With r²SCAN, we obtain for HfZrV2As2 (space group I4mm) a ħω_p of 3.44 eV, a √⟨v_F²⟩ of 3.78 ×10⁵ m/s, a ρ·λ of 17.2 ×10⁻¹⁶ Ω m², a minimum plasma frequency of 3.02 eV, a max. plasma freq. of 3.63 eV and a resistivity–mean free path product along the best axis of 15.4 ×10⁻¹⁶ Ω m².